First-principles data

With r²SCAN+rVV10, we obtain for Zn2P2S6 (zinc phosphorus trisulfide) in C2/c, monoclinic a density of 2.88 g/cm³, an energy above competing phases of 38 meV/atom and a cohesive energy of 3.37 eV/atom. Measurements on Zn2P2S6 (monoclinic, C2/m) find a density of 3.18 g/cm³.
Calculations on ordered InAs0.8P0.2 in Cm, monoclinic with r2SCAN meta-GGA yield a density of 5.39 g/cm³, an energy above competing phases of 3 meV/atom and a cohesive energy of 3.07 eV/atom.